DFT results

| crystal | space group | functional | refractive index at 589 nm (at 38° from a) | refractive index at 589 nm (along b) | refractive index at 589 nm (at 41° from c) |
|---|---|---|---|---|---|
| C12H12FeO6 | P21/c | r2SCAN+rVV10 shifted to the HSE06 gap | 0.07 | 1.52 | 1.68 |